DFT results

ordered Hf0.5Zr0.5O2 [#7] by AM05 => energy of mixing from HfO2 and ZrO2 in the Pca21 structure 0.427 meV/atom